First-principles data

boundary diffusion of Sb in fcc Rh along the Σ11 (113)[1-10] symmetric tilt boundary by RPBE (remark: the same calculation in r2SCAN missed its lab check) → energy of Sb in the substitutional position above its ground-state configuration there 0.00 eV, energy of the Sb_Rh–v_Rh pair above the most favourable Sb configuration there 0.92 eV